Calculated properties

Compound	Symmetry	System	Functional	Remark	Result
surface-hydroxylated bixbyite-structured In2O3(111) bearing 3.4 bridge-bonded OH per nm²	-	surface O atom (bonded to 2 In, and to C of the adsorbate; 0.7 Å below the adsorbate-free surface's top heavy atom) beside intact adsorbed HCOOH, areal coverage of 0.56 per square nanometer	HSE06 ΔSCF on r2SCAN+rVV10 geometries	at best metastable, as a reacted form is lower	binding energy E_b of the oxygen 1s level with respect to the vacuum level of the surface without adsorbates (calibrated to one measured line) 535.24 eV; ΔE_B(O 1s) relative to the substrate line 1.42 eV
clean p(2×2)-reconstructed Ge(100) surface with asymmetric (buckled) dimers after uptake of 6.3 I atoms/nm²	-	lateral cell area of 1.28 nm²	r2SCAN+rVV10	this method missed its lab check on level shifts	vacuum level shift relative to the unmodified surface, referenced to the electrostatic potential deep in the slab 0.63 eV
added carbon atom in amorphous Ta4N5	-	single cell, most stable site, neighbours Ta 2.11, 2.19, 2.19, 2.27, 2.27 Å	r2SCAN meta-GGA	a most stable site has a host atom moved to another place, and a lower one may have been missed; a learned potential made the glass	ω_min of the three C vibrational modes in the frozen-host approximation 438 cm-1; second-highest of the three vibrational frequencies of C in the frozen host 580 cm-1; carbon vibrational wavenumber in the fixed host (highest of three modes) 677 cm-1
gas-phase abstraction Ti(CH3CH(CH3)O)4 + OH → Ti(CH3CH(CH2)O)(CH3CH(CH3)O)3 + H2O	-	-	ωB97X-D3(BJ)	-	S(TS) − S(separated reactants) at 298 K and 1 bar on the doublet spin surface -153.1 J/(mol K); ΔZPE‡ (doublet, relative to separated reactants) -3.5 kJ/mol
amorphous indium gallium zinc oxide with an atomic ratio of In:Ga:Zn = 5:1:6	-	O atom (bonded to 3 In and 1 Zn at 2.00 to 2.23 Å), non-defective cell, melt-quench realization 7	r2SCAN with semicore states	such values missed their lab check; a learned potential made the glass	C_Q (e²qQ/h) of ¹⁷O 2.13 MHz
In-Ga-O in the amorphous phase (In:Ga at. ratio 1:5)	-	O atom (bonded to 1 In and 2 Ga at 1.82 to 2.13 Å), non-defective cell, melt-quench realization 4	r2SCAN with semicore states	such values missed their lab check; a learned potential made the glass	C_Q (e²qQ/h) of ¹⁷O 5.00 MHz
monoclinic HfO2	P21/c	phosphorus replacing oxygen (PO), O_3c site, off-site P, defect charge -1, N_def = 1×10²⁰ cm⁻³, scattering by carriers omitted, directional average	r2SCAN + T-matrix and Boltzmann transport	this method missed its lab check on dopants that give free carriers; the defect's scattering is probably a little low; the host's anharmonic force constants fit less well than usual	phononic thermal conductivity k_ph at 200 K 14.4 W m⁻¹ K⁻¹; phononic thermal conductivity k_ph at 400 K 7.87 W m⁻¹ K⁻¹; phononic thermal conductivity k_ph at 600 K 5.61 W m⁻¹ K⁻¹
Rh	Fm-3m	cleavage along a (111) plane doped with Ir at Rh sites, 4.0 Ir atoms/nm² (1 per 4 primitive surface cells), charge-neutral supercell, cleaved between atomic layers 2.19 Å apart, Ir on the relaxed cleavage surface	r2SCAN meta-GGA	-	QTAIM atomic charge q(Ir) -0.22 e; shortest Ir-Rh interatomic distance 2.623 Å; vertical position of Ir with respect to the outermost host atom (positive outward) -0.04 Å
Ti_i in amorphous Al2O3	-	in the 0 charge state, mean over the most stable site of each cell	HSE06 on r2SCAN geometries	not checked against measurements; a learned potential made the glass; charge or spin leaves the guest in some cells	solution energy relative to a free titanium atom -2.42 eV
amorphous In-Zn oxide (In:Zn = 1:3)	-	O atom (bonded to 1 In and 3 Zn; 2.86 Å from the defect) at interstitial H (charge -1; as H on metal; nearest metals Zn at 1.5 Å, Zn at 1.8 Å, Zn at 2.1 Å, Zn at 2.7 Å and Zn at 3.1 Å)	LAK on r2SCAN geometries	such values missed their lab check; a learned potential made the glass; usually not the lowest form at this charge	C_Q (e²qQ/h) of ¹⁷O -1.91 MHz
single Re adatom on uncoated InP(110)	-	adsorbate–surface reactions permitted	HSE06+D3(BJ)//r2SCAN+rVV10	the same calculation in r2SCAN+rVV10 missed its lab check; it reacts with the surface, and a lower structure may well be missing	E_bind vs. free atom (> 0 if bound) 3.92 eV
α-cristobalite SiO2 (101) with silanol number α_OH = 4.9 nm⁻² (single silanols)	-	surface O atom (bonded to Si, and to Hf of the adsorbate; 0.4 Å below the adsorbate-free surface's top heavy atom) beside the adsorbed product of the step O-Hf(NEtMe)3* + HCOOH → O-Hf(NEtMe)2(O2CH)* + HNEtMe (earlier: Hf(NEtMe)4 binds at O-H and loses NEtMe as HNEtMe), areal coverage of 0.61 per square nanometer	r2SCAN on r2SCAN+rVV10 geometries	the product may have lower forms	ground-state q_Bader(O) -1.46 e; Bader atomic charge q(O) in the core-hole final state, hole charge counted -0.83 e
amorphous indium gallium zinc oxide with an atomic ratio of In:Ga:Zn = 10:1:1	-	H that isn't a hydroxyl's at an O vacancy holding one H (charge 0; with one electron trapped on metals)	HSE06 on r2SCAN geometries	not checked against measurements; a learned potential made the glass; such forms are almost never the stable ones; most sites may ionize in a larger cell; some sites have a separate and much higher structure than the next lower charge's	average isotropic ¹H HFCC for 6 sites 68 MHz; minimum isotropic ¹H hyperfine coupling constant over 6 sites 9.0 MHz; maximum isotropic ¹H hyperfine coupling constant over 6 sites 280 MHz; 1σ spread in A_iso(¹H) across 6 sites 105 MHz
Mo3Si	Pm-3n	chromium diffusion via vacancies, substitutional on the Mo site, paired with V_Mo	PBEsol on r2SCAN geometries	not checked against measurements	vacancy–solute binding energy, positive for attraction 0.02 eV
(0001) surface of AlN with an F : top-Al ratio of 3 : 4	-	reaction Al* + F* + HCOOH(g) → Al(HCOO)* + HF(g) at a top Al atom (originally bonded to 3 N and 3 F), lateral cell area of 1.33 nm²	HSE06-D3(BJ)//r2SCAN+rVV10	not checked against measurements; the polar slab has an unscreened field	reaction energy of the ligand's uptake -1.69 eV
NbN	P-6m2	rhodium diffusion via vacancies, at a Nb lattice site with a paired Nb vacancy, rich limits bounded by the pure elements or by spontaneously forming vacancies, no competing compounds included	r2SCAN meta-GGA	this method missed its lab check; diffusion in real samples may be far faster	E_a for diffusion, equilibrium c_v, Nb-rich 5.55 eV; E_a for diffusion, equilibrium c_v, N-rich 2.89 eV
Nb	Im-3m	shear plane (110), shear direction [1-10], remaining stresses zero	DFT (PBEsol)	past the first instability in r2SCAN	shear stress (true) at 22.8% applied shear strain 9.27 GPa; shear stress (true) at 24.5% applied shear strain 8.93 GPa
amorphous indium gallium zinc oxide with an atomic ratio of In:Ga:Zn = 1:4:1	-	O atom (of a hydroxyl; neighbours Ga at 1.93 Å (which has 5 O), In at 2.30 Å (6 O); H at 0.967 Å; 0.97 Å from the defect) at interstitial H (charge +1; as a hydroxyl; nearest metals Ga at 2.4 Å, In at 2.8 Å, Ga at 2.8 Å, Ga at 3.0 Å and In at 3.1 Å)	HSE06 on r2SCAN geometries	such values missed their lab check; a learned potential made the glass; the sign means little, as η is near 1	C_Q (e²qQ/h) of ¹⁷O 7.61 MHz; EFG asymmetry parameter η 0.77
amorphous HfO2 on amorphous In3GaZn2O8	-	O atom (bonded to 1 O at 1.45 Å and 2 Hf at 2.05 to 2.23 Å; bonded to the added O; 0.9 Å into the amorphous HfO2 from the interface) at interstitial O (charge 0; 1.0 Å into the amorphous HfO2 from the interface) in a stack	PBEsol ΔSCF on HSE06 geometries	atoms' shifts narrowly missed their lab check; one small model of the interface	O 1s core-level shift with respect to the mean binding energy in the interior of a-HfO2 without the defect 1.84 eV; initial-state (IS) core-level shift ΔE_IS of O 1s, with the mean binding energy inside the defect-free amorphous HfO2 taken as zero 1.59 eV; O 1s final-state shift, referenced to the mean peak position in the interior of the pristine amorphous HfO2 0.25 eV
NiSi	Pnma	I bound to the Ni vacancy, I coordinated by 5 Ni and 4 Si, one Si displaced from its site onto the Ni sublattice, vacancy formation energy included, I referenced to I2 gas and removed Ni to elemental Ni	r2SCAN meta-GGA	not checked against measurements	heat of solution without zero-point correction 6.77 eV; solution energy E_sol including zero-point energy 6.79 eV
Si52N56H16 model of Si-rich a-SiN:H with 13% hydrogen content	-	reaction Si-Si + HCl → Si-Cl + H-Si of one molecule with one Si-Si bond, minimum encountered when sampling such bonds	r2SCAN+rVV10	barely checked against measurements; the glass is a bond-switching model; probably about 0.2 eV too low, to judge by coupled cluster on molecules; the molecule may have easier ways to react; the attacked bond doesn't fully break; a higher saddle may lie on the way	transition-state energy relative to the gas-phase molecule and pristine glass 0.78 eV
gaseous As(NH2)(NHtBu)2	-	name: aminobis(tert-butylamino)arsine	ωB97M-V without VV10//ωB97X-D3(BJ)	-	electric dipole moment 0.92 D
amorphous indium gallium zinc oxide with an atomic ratio of In:Ga:Zn = 2:1:3	-	O atom (bonded to 2 In and 2 Zn; 3.27 Å from the defect) at an O vacancy holding two H (charge +2; as one H on metal and a hydroxyl; the missing O was bonded to 1 Ga and 3 Zn; nearest metals Zn at 1.9 Å, Zn at 2.0 Å, Zn at 2.3 Å, Ga at 3.1 Å and Zn at 3.4 Å)	r2SCAN meta-GGA	not checked against measurements; a learned potential made the glass; without the cell's charged background, about 0.2 eV higher per unit of positive charge; with the core hole its sign may differ	O 1s binding energy shift in the initial-state approximation, relative to the O mean in the pristine film 0.65 eV; initial-state chemical shift of the O 1s XPS binding energy from the same atom's defect-free value 0.56 eV
amorphous indium gallium zinc oxide with an atomic ratio of In:Ga:Zn = 4:1:1	-	O atom (bonded to 3 In; to 4 In without the defect; 3.20 Å from the defect) at an O vacancy holding two H (charge +2; as one H on metal and a hydroxyl; the missing O was bonded to 3 In; nearest metals In at 2.1 Å, In at 2.1 Å, In at 2.2 Å, In at 3.0 Å and In at 3.5 Å)	LAK on r2SCAN geometries	such values missed their lab check; a learned potential made the glass; the structure isn't a minimum in HSE06	C_Q (e²qQ/h) of ¹⁷O 3.45 MHz